Simulation summary

| crystal | system | theory | remark | result |
|---|---|---|---|---|
| a-InGaZnO (In:Ga:Zn = 3:2:1) | In atom (bonded to 6 O; 3.64 Å from the defect) at an O vacancy (charge 0; the missing O was bonded to 1 In, 1 Ga and 1 Zn; nearest metals Zn at 2.1 Å, In at 2.3 Å, Ga at 2.5 Å, Ga at 2.6 Å and Zn at 3.2 Å) | LAK on r²SCAN geometries | such values missed their lab check, which had only other elements; a learned potential made the glass | quadrupole coupling constant C_Q of ¹¹⁵In 213 MHz |
| am-In<sub>2</sub>O<sub>3</sub> | In atom (bonded to 6 O; 3.12 Å from the defect) at an O vacancy (charge +2; the missing O was bonded to 3 In; nearest metals In at 2.2 Å, In at 2.3 Å, In at 2.4 Å, In at 3.1 Å and In at 3.2 Å) | DFT-r2SCAN | such values missed their lab check, which had only other elements; a learned potential made the glass | quadrupole coupling constant C_Q of ¹¹⁵In -73 MHz; η (EFG) 0.50 |
| amorphous InZnO_x (In/Zn = 2/1) | In atom (bonded to 5 O at 2.13 to 2.28 Å), defect-free quenched configuration #6 | r²SCAN with semicore states | such values missed their lab check, which had only other elements; a learned potential made the glass | quadrupole coupling constant C_Q of ¹¹⁵In 128 MHz |
| amorphous InZnO_x (In/Zn = 5/1) | In atom (bonded to 5 O at 2.05 to 2.29 Å), defect-free quenched configuration #3 | r²SCAN with semicore states | such values missed their lab check, which had only other elements; a learned potential made the glass | quadrupole coupling constant C_Q of ¹¹⁵In -173 MHz |
| amorphous InGaO_x (In/Ga = 3/1) | In atom (bonded to 5 O; 3.60 Å from the defect) at an O vacancy with one H 2.3 Å away (charge -1; as H on metal; the missing O was bonded to 3 In; the metals nearest to the vacant site are In at 1.3 Å, In at 2.0 Å, In at 2.5 Å, In at 3.7 Å and In at 3.8 Å) | DFT-r2SCAN | such values missed their lab check, which had only other elements; a learned potential made the glass; the structure isn't a minimum in HSE06; it may ionize in a larger cell; metals trap two of the electrons, and in HSE06 such forms are almost never as stable as charge +1 | quadrupole coupling constant C_Q of ¹¹⁵In -191 MHz; η (EFG) 0.64 |
| amorphous InGaO_x (In/Ga = 2/1) | In atom (bonded to 5 O; 3.60 Å from the defect) at interstitial H (charge -1; as H on metal; nearest metals Ga at 1.6 Å, In at 2.1 Å, In at 2.6 Å, In at 3.2 Å and In at 3.5 Å) | HSE06 on r²SCAN geometries | such values missed their lab check, which had only other elements; a learned potential made the glass; usually not the lowest form at this charge | quadrupole coupling constant C_Q of ¹¹⁵In 323 MHz |
| amorphous InGaO_x (In/Ga = 1/1) | In atom (bonded to 5 O and 1 H; to 6 O without the defect; 1.97 Å from the defect) at an O vacancy holding one H (charge -1; as H on metal; the missing O was bonded to 4 In; nearest metals In at 2.0 Å, In at 2.1 Å, In at 2.3 Å, In at 2.4 Å and In at 3.8 Å) | LAK on r²SCAN geometries | such values missed their lab check, which had only other elements; a learned potential made the glass; it may ionize in a larger cell; metals trap two of the electrons, and in HSE06 such forms are almost never as stable as charge +1 | quadrupole coupling constant C_Q of ¹¹⁵In -248 MHz |
| a-InGaZnO (In:Ga:Zn = 3:1:1) | In atom (bonded to 5 O at 2.08 to 2.16 Å), defect-free quenched configuration #8 | LAK on r²SCAN geometries | such values missed their lab check, which had only other elements; a learned potential made the glass | quadrupole coupling constant C_Q of ¹¹⁵In 205 MHz |